Calculated properties

crystal  symmetry  method  result
vanadium dioxide fluoride  C2, #5  r2SCAN+rVV10  magnetic moment 0.00 μB/atom
Bi2Ge2Te5  P-3m1, #164  HSE06 hybrid DFT  calculated band gap 0.26 eV
LiSmS2  R-3m  r2SCAN+rVV10  density 4.34 g/cm³; energy above competing phases -2 meV/atom
Cl3CrK  Pnma, #62  GGA-PBE  volume 24.4 Å³/atom